Crystal, Space group, Method, Shear elastic modulus [GPa], Young's modulus of elasticity [GPa], Poisson ratio, Calculated density [g/cm3], Bulk modulus (K) [GPa], Elastic anisotropy index Aᵁ
Cr3 Rh1, "Pm-3n, #223", r²SCAN, 82.0, 200, 0.22, 8.04, 120, 0.34